DFT results

Formula, Symmetry, Theory, Remark, Result
NbP₃O₉, Cc, r²SCAN, -, average spin moment per Nb atom including induced moments 2 μB
TiCrGeC, P-3m1, r²SCAN, -, average spin moment per Cr atom including induced moments 2.29 μB
FrMgCoF6, Imma, r2SCAN+U, -, average spin moment per Co atom including induced moments 4 μB
Ca₂Cu(AsO₄)₂·2H₂O, P2₁/c, r2SCAN+U, -, average spin moment per Cu atom including induced moments 1 μB
Ba₂CuWO₆, I4/mmm, r²SCAN, -, average spin moment per Cu atom including induced moments 0.94 μB
Sr5Mn2N6, C2/c, r²SCAN, -, average spin moment per Mn atom including induced moments 2 μB
La2FeGeO6, P-1, r2SCAN+U, -, average spin moment per Fe atom including induced moments 4 μB
Li2NiMn2O6, Cmce, r2SCAN+U, -, average spin moment per Ni atom including induced moments 2 μB; average spin moment per Mn atom including induced moments 3 μB
2H-NbTe₂, P6₃/mmc, r²SCAN, -, average spin moment per Nb atom including induced moments 0.83 μB
NiIrPt₂, R3m, r²SCAN, -, average spin moment per Ni atom including induced moments 0.91 μB
WCoNi2, I-4m2, r²SCAN, -, average spin moment per Co atom including induced moments 0.63 μB
SrMnO₂Br, Cmcm, r²SCAN, -, average spin moment per Mn atom including induced moments 3.94 μB
CsKRhF₆, P312, r²SCAN, -, average spin moment per Rh atom including induced moments 1 μB
Co₂WAl, P4/mmm, r²SCAN, "With all its spins parallel, the crystal lies 62 meV per spin above this order in r2SCAN, which is far less than in the model. So its spins don't follow the model, and none of these values can be relied on", average spin moment per Co atom including induced moments 1 μB
LaMoO4, P4/nbm, r2SCAN+U, -, average spin moment per Mo atom including induced moments 1 μB
EuZn₂As₂, P-3m1, r2SCAN+U, -, average spin moment per Eu atom including induced moments 6.99 μB
YGaIrO₆, P-31c, r²SCAN, -, average spin moment per Ir atom including induced moments 2.76 μB
La₂CuFeO₆, C2/m, r²SCAN, -, average spin moment per Cu atom including induced moments 1.27 μB; average spin moment per Fe atom including induced moments 4.26 μB
CrAsTe, P213, r²SCAN, -, average spin moment per Cr atom including induced moments 3 μB
Cs₃Ag₂Cl₂F₅, I4/mmm, r²SCAN, -, average spin moment per Ag atom including induced moments 0.70 μB
La₂NiMnO₆, Fm-3m, r²SCAN, -, average spin moment per Ni atom including induced moments 1.77 μB; average spin moment per Mn atom including induced moments 3.21 μB
Ba₃Eu₂Si₂N₆, C2/c, r2SCAN+U, -, average spin moment per Eu atom including induced moments 6.98 μB
AlCr2VS6, R3, r²SCAN, -, average spin moment per V atom including induced moments 2 μB
LiSrLa3FeO8, Amm2, r2SCAN+U, -, average spin moment per Fe atom including induced moments 4 μB